First-principles data

r2SCAN ΔSCF on r2SCAN+rVV10 geometries run on α-cristobalite SiO2(101) surface with 2.4 OSi(CH3)3 and 2.4 OH groups per nm², C atom (in C2HF3O2; bonded to 3 F and C) of reacted CF3COOH (turned into C3H4F3O2 (with CH3 from the slab, on Si)), coverage 0.61 per nm² (remark: not checked against measurements; one of several forms of this termination; other products may be lower) finished: core-level C 1s binding-energy shift (relative to C bonded to 3 F and C in gaseous CF3COOH) = -2.03 eV, initial-state part of the C 1s shift (relative to C bonded to 3 F and C in gaseous CF3COOH) = -1.06 eV, final-state (screening) part of the C 1s shift (relative to C bonded to 3 F and C in gaseous CF3COOH) = -0.97 eV